First-principles data

- CoNiSi<sub>4</sub> (R-3m), (0001) in-plane biaxial strain of -1%: PET-OMat-S (machine-learned potential) E<sub>strain</sub> 1.907 meV per atom, direction-averaged in-plane stress σ<sub>ip</sub> (positive for tension) -2.371 GPa
- YScAl<sub>2</sub>N<sub>4</sub> (Pmm2), (100) in-plane biaxial strain of -0.75%: PET-OMAD-S (machine-learned potential) E<sub>strain</sub> 1.904 meV per atom, direction-averaged in-plane stress σ<sub>ip</sub> (positive for tension) -3.894 GPa
- ZrGeO<sub>4</sub> (R-3m), shear strain of +3.6% between the [1-100] and [0001] directions: rigid-ion Morse (force field) E<sub>strain</sub> 1.390 meV per atom, shear stress 0.468 GPa
- ordered Ba<sub>0.5</sub>Sr<sub>0.5</sub>Mg<sub>2</sub>Bi<sub>2</sub> (P-3m1), ε_[1-100] = +1.2%, uniaxial: MACE-MPA-0+D3(BJ) (machine-learned potential) E<sub>strain</sub> 0.756 meV per atom, uniaxial stress (+ tensile, − compressive) 0.627 GPa
- Hf<sub>2</sub>Ta<sub>3</sub>C<sub>5</sub> (R-3m), (0001) in-plane biaxial strain of +2%: SevenNet-l3i5 (machine-learned potential) E<sub>strain</sub> 14.25 meV per atom, direction-averaged in-plane stress σ<sub>ip</sub> (positive for tension) 9.551 GPa
- ScInN2 (R-3m), +4.5% uniaxial strain along [1-100], other dimensions held: PBE E<sub>strain</sub> 24.94 meV per atom, uniaxial stress (+ tensile, − compressive) 14.12 GPa
- CaCdC<sub>2</sub>O<sub>6</sub> (R-3), (10-10) plane strained biaxially by +1.5%, remaining dimensions unchanged: PET-OMat-S (machine-learned potential) E<sub>strain</sub> 2.858 meV per atom, direction-averaged in-plane stress σ<sub>ip</sub> (positive for tension) 2.379 GPa
- IrNi3Si4 (Pm), +2% biaxial strain in the (100) plane, other dimensions held: MACE-MPA-0 (machine-learned potential) E<sub>strain</sub> 10.41 meV per atom, direction-averaged in-plane stress σ<sub>ip</sub> (positive for tension) 6.192 GPa
- 2H-Ge, -2.25% axial strain along [11-20] at fixed cross-section: Tersoff (force field) E<sub>strain</sub> 5.807 meV per atom, uniaxial stress (+ tensile, − compressive) -3.669 GPa
- ordered Ga<sub>0.5</sub>Al<sub>0.5</sub>N (P3m1), (0001) in-plane biaxial strain of +2.25%: PBE E<sub>strain</sub> 14.13 meV per atom, direction-averaged in-plane stress σ<sub>ip</sub> (positive for tension) 8.804 GPa
- ordered MoSe<sub>1.5</sub>Te<sub>0.5</sub> (P3m1), (0001) plane strained biaxially by -3%, remaining dimensions unchanged: PBE+D3(BJ) E<sub>strain</sub> 26.88 meV per atom, direction-averaged in-plane stress σ<sub>ip</sub> (positive for tension) -7.222 GPa
- monoclinic AlNbO<sub>4</sub> (C2/m), ε_[100] = -1.2%, uniaxial: MACE-MPA-0 (machine-learned potential) E<sub>strain</sub> 0.985 meV per atom, uniaxial stress (+ tensile, − compressive) -2.172 GPa
- BN, two-dimensional (2D) nanosheet, -1% equibiaxial in-plane strain: PBE E<sub>strain</sub> 6.278 meV per atom, mean in-plane stress (σ<sub>xx</sub> + σ<sub>yy</sub>)/2 (negative in compression) -3.719 N/m
- Hf<sub>2</sub>S<sub>3</sub>O (P2<sub>1</sub>), (001) in-plane biaxial strain of +1.2%: PET-MAD-S 1.6 (machine-learned potential) E<sub>strain</sub> 3.054 meV per atom, direction-averaged in-plane stress σ<sub>ip</sub> (positive for tension) 2.130 GPa
- La<sub>2</sub>Bi (I4/mmm), (001) in-plane biaxial strain of +0.75%: MACE-MPA-0 (machine-learned potential) E<sub>strain</sub> 0.969 meV per atom, direction-averaged in-plane stress σ<sub>ip</sub> (positive for tension) 0.590 GPa
- InAgTe<sub>2</sub> (P-42<sub>1</sub>m), (100) in-plane biaxial strain of +1.5%: MACE-MPA-0 (machine-learned potential) E<sub>strain</sub> 1.707 meV per atom, direction-averaged in-plane stress σ<sub>ip</sub> (positive for tension) 0.603 GPa